Simulation summary

1. Na₂NpSnS₄ [P2/m, #10]: r²SCAN minimum neptunium–sulfur bond distance d_min 2.66 Å, minimum tin–sulfur bond distance d_min 2.86 Å, minimum sodium–sulfur bond distance d_min 2.89 Å
2. V2CrMn [P4/mmm]: r²SCAN minimum vanadium–chromium bond distance d_min 2.54 Å, minimum vanadium–manganese bond distance d_min 2.55 Å
3. Ca₆PtZn₅ [Cmmm, #65]: r²SCAN minimum calcium–platinum bond distance d_min 3.04 Å, minimum calcium–zinc bond distance d_min 3.06 Å
4. Ag₂SbBS₄ [Pmn2₁, #31]: r²SCAN minimum boron–sulfur bond distance d_min 1.90 Å, minimum antimony–sulfur bond distance d_min 2.48 Å, minimum silver–sulfur bond distance d_min 2.51 Å
5. BaSn₂VF₈ [P-1, #2]: r2SCAN+U minimum vanadium–fluorine bond distance d_min 2.08 Å, minimum tin–fluorine bond distance d_min 2.10 Å, minimum barium–fluorine bond distance d_min 2.66 Å
6. Li₂Fe₂Br₇ [Pc, #7]: r2SCAN+U+rVV10 minimum iron–bromine bond distance d_min 2.32 Å, minimum lithium–bromine bond distance d_min 2.45 Å
7. TmCo₄B₄ [P4₂/nmc, #137]: r²SCAN shortest B–B bond length 1.75 Å, minimum cobalt–boron bond distance d_min 2.03 Å, minimum thulium–cobalt bond distance d_min 2.79 Å
8. Co₆CuP₄ [P-6m2, #187]: r²SCAN minimum cobalt–phosphorus bond distance d_min 2.14 Å, minimum copper–phosphorus bond distance d_min 2.62 Å
9. C₁₇H₁₆Br₂N₂ [P-1, #2]: r2SCAN+rVV10 minimum carbon–hydrogen bond distance d_min 1.08 Å, shortest C–C bond length 1.38 Å, minimum carbon–nitrogen bond distance d_min 1.42 Å, minimum carbon–bromine bond distance d_min 1.91 Å
10. YNi₂In₃ [Cmcm, #63]: r²SCAN minimum nickel–indium bond distance d_min 2.61 Å, minimum yttrium–nickel bond distance d_min 2.99 Å
11. Pa₂Se₄I [Ima2, #46]: r2SCAN+rVV10 minimum protactinium–selenium bond distance d_min 2.77 Å, minimum protactinium–iodine bond distance d_min 3.15 Å
12. RbGaBiH [P3m1]: r2SCAN+rVV10 minimum gallium–hydrogen bond distance d_min 1.63 Å, minimum rubidium–hydrogen bond distance d_min 2.72 Å, minimum gallium–bismuth bond distance d_min 2.77 Å